Crystal  Case  Functional  F-C bond distance at the defect site [Å]  Total spin magnetic moment [Bohr magnetons]
4H-SiC  vacancy-F pair (V(Si)–F(i)), 4H polytype, charge state -3, point group Cs  DFT (r2SCAN)  1.411  0